Calculated properties

1. orthorhombic MgAgLa4HgSn (Pmmm, no. 47): HISS theoretical band-gap energy 0.0 eV